compound  space group  system  method  remark  result  experimental value
HfNb2AlC4  Pmmm  -  r²SCAN  -  electron-phonon coupling parameter 0.705; mean free path l_e of conduction electrons at 300 K 4.883 nm  -
Ga4CO4  I-4, tetragonal  -  HSE  -  E_f -1.39 eV atom⁻¹  -
Ti3In  I4/mmm  -  PBEsol+DMFT  -  maximum PM-phase persistent d-shell moment 0.225 Bohr magnetons; maximum equal-time d-shell moment 1.683 Bohr magnetons; quasiparticle mass renormalization 1.258  -
BaPbF6 (barium hexafluoroplumbate)  R-3, rhombohedral  +2.25% [1-100]/[0001] shear strain  HLE17  -  calculated E_g 3.98 eV  -
Zn2CdSe3  P3m1, trigonal  4.5 GPa  GLLB-SC  -  calculated E_g 1.84 eV  -
BiLi2IO6  Fm-3m, cubic  -  MACE-MPA-0 (machine-learned potential)  without LO-TO splitting  highest phonon wavenumber at q = 0 (without LO–TO splitting) 711 1/cm  -
NbAl  P213  -  optPBE-vdW  -  electronic DOS in a window of about ±0.2 eV centered on the Fermi energy 0.875 states/eV per atom  -
AlAg2  I4/mmm, tetragonal  -  HSE  -  lowest zone-center optical phonon frequency (negative if imaginary) 115.8 1/cm  -
GaIn2F5  I4mm, tetragonal  [110] axis strained uniaxially by +2%  QSGW  -  calculated E_g 5.57 eV  -
Cu3Sn  P63/mmc  -  r²SCAN  -  E_f 0.03 eV atom⁻¹  Cu3Sn (orthorhombic Cu3Ti type, Pmmn): formation enthalpy = -32.8 kJ/mol
HfSnGe2O8  Imm2  -  TASK  -  calculated smallest valence-to-conduction band gap at the same k-point 3.282 eV  -
Mg2Cd2ZnTe5  I-4m2  -  GGA-PBEsol  -  Debye characteristic temperature from elastic data 176.6 K  -
NiCoSi2  Pmn2_1, orthorhombic  -  HSE  doubtful: it includes the strain energy of another functional's geometry  E_f -0.43 eV atom⁻¹  -
MgCaGe  P4/nmm, tetragonal  -  PET-MAD-S 1.6 (machine-learned potential)  -  lowest zone-center optical phonon frequency (negative if imaginary) 120.0 1/cm  -
BSeCl  Amm2, orthorhombic  -  DFT-LDA  -  lowest zone-center optical phonon frequency (negative if imaginary) 64.61 1/cm  -
AlGa3N3Sb  Cm, monoclinic  -  PET-MAD-S 1.6 (machine-learned potential)  -  lowest zone-center optical phonon frequency (negative if imaginary) 109.6 1/cm  -
La3PS2  Immm, orthorhombic  same cell size and shape as Y3PS2  GGA-PBEsol  -  electronic DOS in a window of about ±0.2 eV centered on the Fermi energy 0.362 states/eV per atom  -
ordered Mg0.5Cd0.5S  P-4m2, tetragonal  -  r²SCANh  -  calculated smallest valence-to-conduction band gap at the same k-point 3.228 eV  -
AlHf2C  R-3m, rhombohedral  -  r²SCAN  -  V/N 16.5 Å³ per atom  -
Be4Te3O  P-43m, cubic  -  GFN1-xTB (tight binding)  -  lowest zone-center optical phonon frequency (negative if imaginary) 108.5 1/cm  -
ordered Mg0.5Cd0.5Se  Pmmn, orthorhombic  -  r²SCAN+D4  -  ε_∞ (isotropic average) 7.469; directionally averaged long-wavelength refractive index 2.733  -
Ti2Ge2O7  C2/m  -  r²SCAN  doubtful: it relaxed to a cell whose proportions differ from the given one's by over 8%  lowest zone-center optical phonon frequency (negative if imaginary) -64.36 1/cm  -
Zr2IClBr4  Pm  -  rev-vdW-DF2  -  electronic DOS in a window of about ±0.2 eV centered on the Fermi energy 0.423 states/eV per atom  -
Li2TeF6  P-31m, trigonal  -  DD-RSH-CAM  -  calculated smallest valence-to-conduction band gap at the same k-point 7.915 eV  -
Li2CsCl2I  P2_1/m, monoclinic  -  GGA-PBEsol  -  V/N 30.6 Å³ per atom  -
SnInPd  P6_3mc, hexagonal  -  AM05  -  electronic DOS in a window of about ±0.2 eV centered on the Fermi energy 0.370 states/eV per atom  -
FrCdI2Cl  P4/mmm  -  HSE  -  E_f -1.27 eV atom⁻¹  -
AlAgLaSr  F-43m, cubic  -  LAK  -  V/N 30.4 Å³ per atom  -
AlIn2P3  Cm, monoclinic  -  GGA-PBEsol  -  calculated E_g 0.00 eV  -
ordered Cd0.5Zn0.5Te  R3m, rhombohedral  +2.25% [1-100]/[0001] shear strain  GGA-PBEsol  -  calculated smallest valence-to-conduction band gap at the same k-point 0.687 eV  -
SnBaN2  I-42d, tetragonal  -  GGA-PBEsol  -  hole conductivity effective mass (directional harmonic mean) 1.232 mₑ; Voigt–Reuss–Hill shear modulus 32.13 GPa; VRH-averaged elastic modulus E 85.77 GPa; c11 196.1 GPa; c12 67.61 GPa  -
Al7Ru  Cmmm, orthorhombic  -  GGA-PBEsol  -  compression modulus 116 GPa  -